Calculated properties

Hf2TiSiO8 [P2/m] was studied in DD-RSH-CAM, where its calculated band gap equals 5.0 eV.